Relaxed structures from a DFT study of Ge at the Σ7 (321)[-111] symmetric tilt grain boundary in bcc Mo

They can include metastable forms and reference structures, such as a clean host or a free molecule. Learned potentials proposed many of the starting structures, and made any amorphous part.

A periodic cell (GeMo149), relaxed in r2SCAN with the first 20 atoms held:
150
Lattice="7.2764 6.8065 0 -6.3669 6.8065 0 0 0 25.7458" pbc="T T T"
Mo -0.894 1.156 0.536
Mo -4.533 7.961 0.536
Mo -1.804 7.962 0.536
Mo 0.925 7.962 0.536
Mo 3.654 7.962 0.536
Mo -1.869 3.673 0.943
Mo 0.859 3.672 0.943
Mo 3.588 3.673 0.943
Mo -0.05 10.479 0.943
Mo 2.678 10.479 0.943
Mo 0.036 1.312 23.963
Mo -3.602 8.119 23.963
Mo -0.873 8.119 23.963
Mo 1.855 8.119 23.963
Mo 4.584 8.119 23.963
Mo -2.767 5.698 24.999
Mo -0.039 5.698 24.999
Mo 2.69 5.698 24.999
Mo 5.419 5.698 24.999
Mo 1.78 12.504 24.999
Mo -5.471 6.005 2.042
Mo -2.743 6.005 2.042
Mo -0.014 6.005 2.043
Mo 2.715 6.006 2.042
Mo 5.443 6.005 2.043
Mo -0.019 1.699 2.896
Mo -3.655 8.503 2.895
Mo -0.928 8.504 2.894
Mo 1.801 8.504 2.894
Mo 4.53 8.505 2.895
Mo -3.645 4.085 3.635
Mo -0.917 4.086 3.636
Mo 1.812 4.084 3.635
Mo -1.827 10.891 3.634
Mo 0.903 10.891 3.634
Mo -4.573 6.523 4.536
Mo -1.845 6.523 4.536
Mo 0.884 6.524 4.534
Mo 3.612 6.524 4.534
Mo 6.342 6.523 4.535
Mo -1.843 2.162 5.372
Mo 0.886 2.162 5.369
Mo -2.754 8.967 5.371
Mo -0.023 8.968 5.369
Mo 2.706 8.969 5.371
Mo -2.742 4.58 6.19
Mo -0.014 4.58 6.189
Mo 2.714 4.583 6.187
Mo -0.921 11.39 6.185
Mo 1.807 11.389 6.188
Mo -0.014 0.224 7.048
Mo -3.655 7.029 7.049
Mo -0.928 7.026 7.044
Mo 1.802 7.029 7.044
Mo 4.532 7.029 7.045
Mo -0.926 2.65 7.918
Mo 1.805 2.653 7.926
Mo -1.834 9.458 7.908
Mo 0.894 9.456 7.912
Mo 3.621 9.457 7.917
Mo -4.553 5.057 8.695
Mo -1.828 5.058 8.697
Mo 0.896 5.065 8.692
Mo 3.626 5.064 8.682
Mo -0.004 11.872 8.689
Mo -5.462 7.534 9.567
Mo -2.727 7.534 9.557
Mo -0.004 7.535 9.558
Mo 2.722 7.536 9.559
Mo 5.447 7.532 9.563
Mo -2.723 3.096 10.549
Mo 0.002 3.094 10.536
Mo 2.742 3.106 10.511
Mo -0.894 9.91 10.502
Mo 1.832 9.9 10.531
Mo -3.681 5.517 11.083
Mo -0.955 5.524 11.089
Mo 1.774 5.524 11.072
Mo 4.509 5.528 11.059
Mo 0.872 12.327 11.081
Mo -0.881 1.095 12.136
Mo -4.51 7.918 12.117
Mo -1.789 7.923 12.098
Mo 0.945 7.918 12.13
Mo 3.669 7.901 12.145
Mo 5.414 5.546 13.397
Mo -2.754 5.632 13.399
Mo -0.011 5.644 13.406
Mo 2.699 5.581 13.403
Mo 1.787 12.443 13.401
Mo -1.77 3.118 13.828
Mo 0.893 3.136 13.836
Ge -2.732 9.894 13.816
Mo 2.75 9.931 13.828
Mo 0.069 9.896 13.852
Mo -4.538 7.622 14.898
Mo -1.814 7.587 14.938
Mo 0.925 7.585 14.92
Mo 3.636 7.582 14.904
Mo 6.353 7.574 14.894
Mo -3.629 5.102 15.758
Mo -0.908 5.105 15.769
Mo 1.819 5.113 15.804
Mo 4.547 5.098 15.787
Mo 0.927 11.914 15.764
Mo -0.006 2.709 16.516
Mo 2.726 2.716 16.54
Mo -0.908 9.526 16.531
Mo 1.827 9.518 16.519
Mo 4.551 9.519 16.506
Mo -5.44 7.09 17.397
Mo -2.708 7.085 17.413
Mo 0.022 7.083 17.417
Mo 2.749 7.091 17.416
Mo 5.475 7.079 17.406
Mo -1.805 4.645 18.246
Mo 0.022 11.455 18.249
Mo 2.746 11.452 18.244
Mo 0.921 4.651 18.255
Mo 3.656 4.65 18.266
Mo -0.901 2.23 19.064
Mo 1.828 2.23 19.068
Mo -1.81 9.037 19.074
Mo 0.916 9.037 19.063
Mo 3.649 9.034 19.064
Mo -3.629 6.596 19.918
Mo -0.899 6.595 19.927
Mo 1.829 6.597 19.929
Mo 4.562 6.595 19.924
Mo 0.921 13.402 19.921
Mo -2.717 4.169 20.792
Mo 0.012 4.165 20.794
Mo 2.741 4.168 20.796
Mo -0.893 10.974 20.796
Mo 1.834 10.973 20.792
Mo 0.913 1.757 21.576
Mo -2.725 8.565 21.573
Mo 0.006 8.565 21.574
Mo 2.735 8.565 21.574
Mo 5.463 8.564 21.573
Mo -4.548 6.098 22.436
Mo -1.82 6.098 22.435
Mo 0.909 6.098 22.44
Mo 3.638 6.097 22.439
Mo 6.367 6.097 22.438
Mo -0.918 3.723 23.406
Mo 1.811 3.723 23.408
Mo -1.826 10.53 23.409
Mo 0.903 10.53 23.409
Mo 3.631 10.53 23.409

A slab (GeMo149), relaxed in r2SCAN with the first 20 atoms held:
150
Lattice="7.2764 6.8065 0 -6.3669 6.8065 0 0 0 37.22" pbc="T T F"
Mo 0.014 1.483 17.141
Mo -3.624 8.29 17.141
Mo -0.895 8.29 17.141
Mo 1.833 8.29 17.141
Mo 4.562 8.29 17.141
Mo -2.746 5.765 18.059
Mo -0.018 5.765 18.059
Mo 2.711 5.765 18.059
Mo 5.44 5.765 18.059
Mo 1.801 12.571 18.059
Mo -0.871 1.008 19.441
Mo -4.51 7.814 19.441
Mo -1.781 7.814 19.441
Mo 0.948 7.814 19.441
Mo 3.676 7.814 19.441
Mo -1.858 3.556 19.504
Mo 0.871 3.555 19.504
Mo 3.599 3.556 19.504
Mo -0.039 10.362 19.504
Mo 2.69 10.362 19.504
Ge 2.682 5.799 6.395
Mo -2.745 5.765 6.494
Mo -0.066 5.767 6.53
Mo 5.437 5.788 6.53
Mo 1.82 12.583 6.501
Mo -1.853 3.383 7.242
Mo 2.691 10.199 7.246
Mo 0.92 3.419 7.253
Mo -2.713 10.165 7.266
Mo -0.023 10.187 7.255
Mo 0.964 7.72 7.937
Mo -0.889 0.967 7.951
Mo -4.54 7.757 7.952
Mo -1.807 7.761 7.956
Mo 3.681 7.778 7.962
Mo -3.599 5.334 8.82
Mo -0.886 5.327 8.833
Mo 4.547 5.333 8.805
Mo 0.942 12.142 8.817
Mo 1.831 5.322 8.891
Mo 0.042 2.899 9.642
Mo -0.858 9.699 9.648
Mo -2.687 2.899 9.656
Mo 2.778 2.889 9.657
Mo 1.865 9.707 9.654
Mo -5.423 7.272 10.498
Mo -2.693 7.278 10.5
Mo 0.034 7.28 10.494
Mo 2.762 7.275 10.508
Mo 5.49 7.278 10.502
Mo -1.804 4.834 11.375
Mo 0.926 4.83 11.363
Mo 3.656 4.829 11.375
Mo 0.009 11.641 11.36
Mo 2.741 11.639 11.367
Mo -0.897 2.405 12.194
Mo 1.828 2.405 12.199
Mo -1.807 9.21 12.202
Mo 0.92 9.211 12.201
Mo 3.648 9.207 12.196
Mo -3.631 6.78 13.041
Mo -0.898 6.776 13.037
Mo 1.827 6.781 13.035
Mo 4.557 6.78 13.037
Mo 0.919 13.585 13.038
Mo -2.716 4.348 13.893
Mo 0.013 4.346 13.905
Mo 2.742 4.349 13.889
Mo -0.892 11.155 13.893
Mo 1.833 11.154 13.892
Mo 0.92 1.927 14.704
Mo -2.717 8.733 14.703
Mo 0.011 8.733 14.705
Mo 2.739 8.733 14.704
Mo 5.467 8.732 14.705
Mo -4.546 6.285 15.543
Mo -1.82 6.286 15.546
Mo 0.911 6.285 15.544
Mo 3.639 6.284 15.542
Mo 6.369 6.286 15.541
Mo -0.894 3.864 16.468
Mo 1.838 3.862 16.48
Mo -1.804 10.671 16.472
Mo 0.925 10.67 16.473
Mo 3.653 10.67 16.474
Mo -2.745 5.809 20.866
Mo -0.017 5.809 20.866
Mo 2.712 5.81 20.866
Mo 5.441 5.809 20.866
Mo 1.803 12.616 20.866
Mo 0.009 1.529 21.752
Mo -3.629 8.336 21.752
Mo -0.901 8.336 21.752
Mo 1.828 8.336 21.752
Mo 4.557 8.335 21.752
Mo -3.623 3.905 22.439
Mo -0.895 3.904 22.439
Mo 1.834 3.905 22.439
Mo -1.804 10.711 22.439
Mo 0.924 10.711 22.439
Mo -4.556 6.33 23.366
Mo -1.828 6.33 23.366
Mo 0.901 6.33 23.366
Mo 3.63 6.33 23.366
Mo 6.358 6.33 23.366
Mo -1.824 1.969 24.19
Mo 0.904 1.969 24.19
Mo -2.734 8.776 24.19
Mo -0.005 8.776 24.19
Mo 2.723 8.776 24.19
Mo -2.727 4.384 25.005
Mo 0.002 4.384 25.005
Mo 2.73 4.384 25.005
Mo -0.908 11.191 25.005
Mo 1.821 11.191 25.005
Mo -0.001 0.01 25.859
Mo -3.639 6.816 25.859
Mo -0.91 6.816 25.859
Mo 1.819 6.816 25.859
Mo 4.547 6.816 25.859
Mo -0.888 2.452 26.721
Mo 1.84 2.452 26.721
Mo -1.798 9.259 26.721
Mo 0.931 9.259 26.721
Mo 3.659 9.259 26.721
Mo -4.517 4.877 27.568
Mo -1.789 4.877 27.567
Mo 0.94 4.878 27.568
Mo 3.669 4.877 27.568
Mo 0.031 11.684 27.567
Mo -5.433 7.313 28.402
Mo -2.704 7.313 28.402
Mo 0.025 7.313 28.402
Mo 2.753 7.313 28.402
Mo 5.482 7.313 28.402
Mo -2.727 2.932 29.27
Mo 0.001 2.932 29.27
Mo 2.73 2.932 29.27
Mo -0.908 9.739 29.27
Mo 1.821 9.739 29.27
Mo -3.687 5.358 29.974
Mo -0.958 5.357 29.974
Mo 1.77 5.358 29.974
Mo 4.499 5.358 29.974
Mo 0.861 12.164 29.974
Mo -4.568 7.756 30.718
Mo -1.839 7.756 30.718
Mo 0.89 7.756 30.718
Mo 3.618 7.756 30.718
Mo 6.347 7.756 30.718

A slab (GeMo150), relaxed in r2SCAN with the first 20 atoms held:
151
Lattice="7.2764 6.8065 0 -6.3669 6.8065 0 0 0 37.22" pbc="T T F"
Mo 0.014 1.483 17.141
Mo -3.624 8.29 17.141
Mo -0.895 8.29 17.141
Mo 1.833 8.29 17.141
Mo 4.562 8.29 17.141
Mo -2.746 5.765 18.059
Mo -0.018 5.765 18.059
Mo 2.711 5.765 18.059
Mo 5.44 5.765 18.059
Mo 1.801 12.571 18.059
Mo -0.871 1.008 19.441
Mo -4.51 7.814 19.441
Mo -1.781 7.814 19.441
Mo 0.948 7.814 19.441
Mo 3.676 7.814 19.441
Mo -1.858 3.556 19.504
Mo 0.871 3.555 19.504
Mo 3.599 3.556 19.504
Mo -0.039 10.362 19.504
Mo 2.69 10.362 19.504
Mo -2.734 5.775 6.503
Mo -0.005 5.775 6.503
Mo 2.723 5.775 6.503
Mo 5.452 5.775 6.503
Mo 1.814 12.581 6.503
Mo -1.852 3.375 7.245
Mo 0.877 3.375 7.245
Mo 3.605 3.375 7.245
Mo -0.033 10.182 7.245
Mo 2.696 10.182 7.245
Mo -4.536 7.758 7.955
Mo -1.808 7.758 7.955
Mo 0.921 7.758 7.955
Mo 3.65 7.758 7.955
Mo 6.378 7.758 7.955
Mo -3.6 5.329 8.82
Mo -0.871 5.329 8.82
Mo 1.857 5.329 8.82
Mo 4.586 5.329 8.82
Mo 0.948 12.135 8.82
Mo -2.687 2.898 9.653
Mo 0.042 2.898 9.653
Mo 2.771 2.898 9.653
Mo -0.867 9.704 9.653
Mo 1.861 9.704 9.653
Mo -5.423 7.271 10.501
Mo -2.694 7.271 10.501
Mo 0.034 7.271 10.501
Mo 2.763 7.271 10.501
Mo 5.492 7.271 10.501
Mo -1.806 4.832 11.369
Mo 0.922 4.832 11.369
Mo 3.651 4.832 11.369
Mo 0.013 11.639 11.369
Mo 2.742 11.639 11.369
Mo -0.898 2.403 12.2
Mo 1.831 2.402 12.2
Mo -1.808 9.209 12.2
Mo 0.921 9.209 12.2
Mo 3.65 9.209 12.2
Mo -3.63 6.78 13.039
Mo -0.901 6.78 13.039
Mo 1.828 6.78 13.039
Mo 4.556 6.78 13.039
Mo 0.918 13.586 13.039
Mo -2.714 4.348 13.892
Mo 0.015 4.348 13.891
Mo 2.744 4.348 13.892
Mo -0.895 11.154 13.892
Mo 1.834 11.154 13.892
Mo 0.92 1.928 14.705
Mo -2.718 8.734 14.705
Mo 0.011 8.735 14.705
Mo 2.739 8.734 14.705
Mo 5.468 8.734 14.705
Mo -4.545 6.285 15.542
Mo -1.817 6.285 15.543
Mo 0.912 6.285 15.543
Mo 3.641 6.285 15.543
Mo 6.369 6.285 15.542
Mo -0.895 3.864 16.474
Mo 1.834 3.864 16.473
Mo -1.804 10.671 16.473
Mo 0.925 10.671 16.473
Mo 3.654 10.671 16.474
Mo -2.75 5.81 20.866
Mo -0.022 5.81 20.867
Mo 2.708 5.811 20.868
Mo 5.436 5.809 20.867
Mo 1.795 12.616 20.867
Mo 0.003 1.531 21.751
Mo -3.632 8.338 21.752
Mo -0.903 8.338 21.752
Mo 1.823 8.337 21.753
Mo 4.551 8.337 21.751
Mo -3.631 3.906 22.434
Mo -0.901 3.906 22.439
Mo 1.828 3.906 22.442
Mo -1.81 10.712 22.441
Mo 0.919 10.713 22.44
Mo -4.562 6.334 23.366
Mo -1.833 6.331 23.367
Mo 0.895 6.332 23.367
Mo 3.621 6.33 23.364
Mo 6.352 6.331 23.366
Mo -1.833 1.972 24.188
Mo 0.904 1.971 24.185
Mo -2.735 8.777 24.19
Mo -0.012 8.777 24.195
Mo 2.715 8.775 24.191
Mo -2.737 4.393 25.002
Mo -0.002 4.388 25.007
Mo 2.727 4.384 25.011
Mo -0.914 11.192 25.011
Mo 1.815 11.192 25.008
Mo -0.005 0.013 25.86
Mo -3.643 6.823 25.86
Mo -0.918 6.819 25.863
Mo 1.809 6.816 25.87
Mo 4.541 6.811 25.865
Mo -0.904 2.447 26.695
Mo 1.84 2.449 26.72
Mo -1.805 9.264 26.736
Mo 0.916 9.264 26.727
Mo 3.644 9.261 26.721
Mo -4.529 4.887 27.567
Mo -1.796 4.888 27.562
Mo 0.939 4.881 27.56
Mo 3.656 4.884 27.578
Mo 0.026 11.695 27.576
Mo -5.433 7.309 28.396
Mo -2.697 7.298 28.414
Mo 0.025 7.306 28.428
Mo 2.752 7.331 28.392
Mo 5.465 7.31 28.394
Mo -0.057 2.91 29.153
Mo 4.511 9.745 29.24
Mo 2.747 2.933 29.316
Mo 1.792 9.743 29.273
Mo -0.917 9.753 29.281
Mo -3.668 5.327 29.977
Mo -0.948 5.326 30.033
Mo 1.779 5.36 30.035
Mo 4.517 5.387 29.99
Mo 0.856 12.202 29.995
Mo -1.848 7.736 30.738
Mo 0.876 7.763 30.727
Mo 3.634 7.777 30.705
Mo -0.911 1.031 30.752
Mo -4.553 7.771 30.75
Ge 0.985 3.355 31.499

A slab (GeMo149), relaxed in r2SCAN with the first 20 atoms held:
150
Lattice="7.2764 6.8065 0 -6.3669 6.8065 0 0 0 37.22" pbc="T T F"
Mo 0.014 1.483 17.141
Mo -3.624 8.29 17.141
Mo -0.895 8.29 17.141
Mo 1.833 8.29 17.141
Mo 4.562 8.29 17.141
Mo -2.746 5.765 18.059
Mo -0.018 5.765 18.059
Mo 2.711 5.765 18.059
Mo 5.44 5.765 18.059
Mo 1.801 12.571 18.059
Mo -0.871 1.008 19.441
Mo -4.51 7.814 19.441
Mo -1.781 7.814 19.441
Mo 0.948 7.814 19.441
Mo 3.676 7.814 19.441
Mo -1.858 3.556 19.504
Mo 0.871 3.555 19.504
Mo 3.599 3.556 19.504
Mo -0.039 10.362 19.504
Mo 2.69 10.362 19.504
Mo -2.735 5.773 6.503
Mo -0.006 5.773 6.503
Mo 2.723 5.773 6.503
Mo 5.451 5.773 6.503
Mo 1.813 12.579 6.503
Mo -1.853 3.373 7.245
Mo 0.876 3.373 7.245
Mo 3.605 3.373 7.245
Mo -0.034 10.18 7.245
Mo 2.695 10.18 7.245
Mo -4.537 7.756 7.955
Mo -1.808 7.756 7.955
Mo 0.92 7.756 7.955
Mo 3.649 7.756 7.955
Mo 6.378 7.756 7.955
Mo -3.6 5.327 8.82
Mo -0.872 5.327 8.82
Mo 1.857 5.327 8.82
Mo 4.586 5.327 8.82
Mo 0.947 12.134 8.82
Mo -2.687 2.896 9.653
Mo 0.042 2.896 9.653
Mo 2.77 2.896 9.653
Mo -0.868 9.703 9.653
Mo 1.861 9.703 9.653
Mo -5.424 7.269 10.501
Mo -2.695 7.269 10.501
Mo 0.034 7.269 10.501
Mo 2.762 7.269 10.501
Mo 5.491 7.269 10.501
Mo -1.807 4.831 11.369
Mo 0.922 4.831 11.369
Mo 3.651 4.831 11.369
Mo 0.012 11.637 11.369
Mo 2.741 11.637 11.369
Mo -0.899 2.401 12.2
Mo 1.83 2.401 12.2
Mo -1.808 9.208 12.2
Mo 0.921 9.208 12.2
Mo 3.649 9.208 12.2
Mo -3.63 6.779 13.039
Mo -0.902 6.779 13.039
Mo 1.827 6.779 13.039
Mo 4.556 6.779 13.039
Mo 0.918 13.585 13.039
Mo -2.714 4.347 13.892
Mo 0.015 4.347 13.892
Mo 2.744 4.347 13.891
Mo -0.895 11.153 13.891
Mo 1.834 11.153 13.892
Mo 0.92 1.927 14.705
Mo -2.718 8.734 14.705
Mo 0.011 8.733 14.705
Mo 2.739 8.733 14.705
Mo 5.468 8.734 14.705
Mo -4.545 6.285 15.543
Mo -1.817 6.285 15.542
Mo 0.912 6.284 15.542
Mo 3.641 6.285 15.542
Mo 6.369 6.285 15.542
Mo -0.895 3.863 16.473
Mo 1.833 3.864 16.474
Mo -1.804 10.67 16.473
Mo 0.924 10.671 16.473
Mo 3.653 10.67 16.474
Mo -2.753 5.809 20.867
Mo -0.029 5.81 20.864
Mo 2.703 5.809 20.864
Mo 5.432 5.808 20.865
Mo 1.795 12.617 20.865
Mo 0.002 1.528 21.752
Mo -3.639 8.335 21.754
Mo -0.91 8.336 21.754
Mo 1.82 8.338 21.751
Mo 4.549 8.337 21.752
Mo -3.634 3.907 22.441
Mo -0.904 3.905 22.439
Mo 1.821 3.904 22.426
Mo -1.818 10.712 22.443
Mo 0.916 10.713 22.44
Mo -4.565 6.328 23.368
Mo -1.839 6.333 23.367
Mo 0.892 6.327 23.369
Mo 3.617 6.331 23.363
Mo 6.35 6.33 23.364
Mo -1.836 1.97 24.191
Mo 0.892 1.973 24.196
Mo -2.746 8.78 24.194
Mo -0.017 8.78 24.189
Mo 2.712 8.78 24.189
Mo -2.73 4.382 25.01
Mo -0.005 4.388 25.008
Mo 2.722 4.388 25.01
Mo -0.918 11.191 24.996
Mo 1.804 11.193 25.015
Mo 4.532 6.822 25.844
Mo -0.014 0.014 25.855
Mo -3.651 6.815 25.862
Mo -0.924 6.82 25.864
Mo 1.802 6.824 25.852
Mo -0.902 2.449 26.729
Mo 1.825 2.453 26.734
Mo -1.81 9.258 26.723
Mo 0.92 9.255 26.719
Mo 3.65 9.266 26.72
Mo 3.649 4.873 27.514
Mo -4.528 4.881 27.561
Mo -1.803 4.879 27.58
Mo 0.921 4.873 27.564
Mo -0.007 11.694 27.567
Mo -5.438 7.323 28.403
Mo -2.713 7.311 28.41
Mo 0.015 7.314 28.396
Mo 2.756 7.29 28.383
Mo 5.465 7.312 28.385
Mo -2.746 2.941 29.282
Mo -0.014 2.936 29.293
Mo 2.737 2.969 29.273
Mo -0.917 9.739 29.261
Mo 1.813 9.729 29.269
Mo 0.882 12.145 29.942
Mo -3.717 5.359 29.994
Mo -0.956 5.363 29.985
Mo 1.752 5.386 29.955
Ge 4.493 5.26 30.164
Mo -4.601 7.747 30.706
Mo -1.845 7.732 30.709
Mo 3.552 7.744 30.698
Mo 6.276 7.689 30.687
Mo 0.893 7.786 30.722
